| formula | case | theory | remark | distance from the attacked Ca to the leaving O [Å] | distance from the attacked Ca to the molecule's N [Å] | distance from the molecule's N to the transferred H [Å] | distance from the leaving O to the transferred H [Å] |
|---|---|---|---|---|---|---|---|
| amorphous CaMgSi₂O₆ network | reaction Ca-O + NH3 → Ca-NH2 + H-O of one molecule with one Ca-O bond, at one 2.31 Å bond picked for a low transition state and for a low product, with the attacked Ca bonded to 6 O, and the leaving O to 1 Si and 2 Ca at angles of 108° and 132° to the bond, with the molecule beside it, before it reacts | r2SCAN+rVV10 | a learned potential made the glass; other bonds change too | 2.36 | 3.23 | 1.03 | 1.64 |